Calculated properties

We ran HSE06 hybrid DFT on F occupying the oxygen site in a-InGaZnO4 cooled from the melt at 270 K/ps (at an O site originally bonded to Ga at 1.82 Å, In at 2.13 Å, In at 2.18 Å) (remark: a learned potential made the glass; not checked against measurements; one site in one model) and found that its transition level below conduction band (+1/-1) is -0.53 eV.